DFT results

rev-vdW-DF2 predicts that CN adsorbed on Ir(111) has a shortest bond from adsorbate C to surface Ir of 1.95 Å, a shortest bond from adsorbate N to surface Ir of 2.34 Å and a C-N bond length within the adsorbate of 1.21 Å.